DFT results

w-aluminium nitride, V_N–Si_Al pair, charge +1, spin 1/2, about Cs symmetry, nucleus: Al with 4 N at 1.88 to 1.90 Å, 6.3 Å from the atom with the most spin, mean of 2 alike / HSE06 / quadrupole coupling eQVzz/h of ²⁷Al: 1.54 MHz / field-gradient asymmetry η: 0.32 / net spin on the atom (in its Voronoi cell): 0.005 electrons / net s spin on the atom (in its PAW sphere): 0.002 electrons / net p spin on the atom (in its PAW sphere): 0.003 electrons / net d spin on the atom (in its PAW sphere): 0.001 electrons
theta-Al2O3 [C2/m], vacancy of Al next to interstitial H, charge 0, spin 1, on the Al site with 4 O at a mean 1.77 Å, about C1 symmetry, nucleus: Al with 6 O at 1.85 to 2.02 Å, 1.9 Å from the atom with the most spin, mean of 2 alike / PBEsol on HSE06 geometries / quadrupole coupling eQVzz/h of ²⁷Al: 3.37 MHz / net spin on the atom (in its Voronoi cell): -0.005 electrons